Calculated properties

NbMo(110) surface (space group Pm-3m, no. 221), 6.8 Å slab by DFT-r2SCAN -> average nearest-neighbor distance 2.749 angstrom, slab thickness between the outermost nuclei 4.472 angstrom, minimum interatomic distance 2.742 angstrom